First-principles data

Compound; Symmetry; lab value; Theory; E_f [eV/atom]
tetragonal Tl2TeBr2Cl4; I4/m; -; r²SCAN+rVV10; -0.92
orthorhombic LiYb(CN2)2; Pbcn; -; DFT (r2SCAN); -0.75
tetragonal CeScGe; I4/mmm; -; DFT (r2SCAN); -0.77
BaSrAgBi; F-43m; -; r²SCAN+rVV10; -0.75
monoclinic CsCuCrCl6; C2; -; r²SCAN+U+rVV10; -1.37
TaNb14Ge; P4/mmm; -; DFT (r2SCAN); -0.05
monoclinic Rb2Al2O(BO3)2; P2_1/c; -; DFT (r2SCAN); -2.81
monoclinic C6H8N2O3S; P2_1/c; -; r²SCAN+rVV10; -0.40
Ta5Nb5Mo2; C2/m; -; DFT (r2SCAN); -0.05
C8H10N4O5; P-1; -; r²SCAN+rVV10; -0.33
orthorhombic CaAu10Al2; Fmmm; -; DFT (r2SCAN); -0.36
InSe; Pmmn; InSe (phase not stated): formation enthalpy -28 kcal/mol (298 K); r²SCAN+rVV10; -0.58
cubic VRuIrAl; F-43m; -; DFT (r2SCAN); -0.74
orthorhombic MgZnMnSiO6; Cmce; -; r²SCAN+U; -2.39
monoclinic Li2In2TeS3; C2; -; r²SCAN+rVV10; -1.01
monoclinic C7H7ClCuN; P2_1/c; -; r²SCAN+rVV10; -0.09